Computed values

SrGa<sub>2</sub>As<sub>2</sub> (210) in P2/m was studied in r²SCAN, where its ionization potential equals 3.71 eV.
NaSnN (10-10) in P6<sub>3</sub>mc was studied in r2SCAN+rVV10, where its ionization potential equals 3.45 eV.
A (001) slab of thorium oxide telluride (ThOTe) in P4/nmm was studied in r²SCAN, where its ionization potential equals 5.85 eV.
The (100) surface of BaZr2O5 in Pnma was studied in r²SCAN, where its ionization potential equals 4.91 eV.